Computed values

single Ni adatom on the Mo(211) surface / r2SCAN+rVV10 (remark: the program warned about an electronic state; the slab's magnetism may be an artefact) / energy change on exchange with a surface atom 0.879 eV
the aqueous equilibrium [Al(H2O)6]³⁺ + C9H6NO⁻ ⇌ [Al(C9H6NO)(H2O)4]²⁺ + 2 H2O, ligand, in any protonation state: 8-hydroxyquinolinate / DLPNO-CCSD(T)/CBS//B3LYP-D4 plus ωB97M-V/SMD solvation with no outer waters (remark: the same calculation in ωB97M-V/SMD missed its lab check; the method's mean absolute error on like measurements is 9.5 log units) / log10 of the binding constant at 25 °C 24.5